Simulation summary

compound & symmetry & system & method & remark & result \\
\hline
Ca2YSbO6 & Fm-3m, cubic & - & evGW0@r2SCAN & - & calculated smallest direct gap 5.331 eV; median energy of the optical transitions 10.61 eV \\
Rb2TcF6 & P-3m1, trigonal & - & LDA & doubtful: it includes the strain energy of another functional's geometry & energy of formation -2.8 eV per atom \\
Y2IrPd3 & R-3m, rhombohedral & under 12 GPa & r2SCAN & - & density of states within about 0.2 eV of the Fermi level 0.689 states/eV per atom \\
BaCrS2 & P4/nmm, tetragonal & +3% isotropic strain within the (001) plane & TM & - & net moment 1.0 μB per atom \\